First-principles data

Crystal & Symmetry & System & Method & Remark & Result & observed \\
\hline
Ge4 Si1 Sn1 & P3m1, trigonal & - & MACE-MPA-0 (machine-learned potential) & - & formation energy per atom 0.1 eV atom⁻¹ & - \\
In2GaAlP4 & P3m1 & P3m1 order with 30% unlike pairs & HSE06@PBE & - & computed band-gap energy 1.4 eV & Al0.25Ga0.25In0.5P (alloy, F-43m): band gap = 2.25 eV (disordered alloy, at direct-indirect crossover composition) \\
Cs1 F2 Tl1 & P4/mmm, tetragonal & - & GGA-PBE & - & electron effective mass m* 0.48 m0 & - \\
Mo4SSe7 & Cm & at 4 GPa & GFN1-xTB (tight binding) & doubtful & electron effective mass m* 0.85 m0 & - \\